Calculated properties

Task: estimate the r2SCAN on HSE06 geometries result for Sn_C–Be_C in cubic diamond (carbon) (+1 charge state, S = 1/2, symmetry close to Cs).
Answer: net spin on all the Be atoms 0.02 electrons, net spin on all the C atoms 0.96 electrons and net spin on all the Sn atoms 0.02 electrons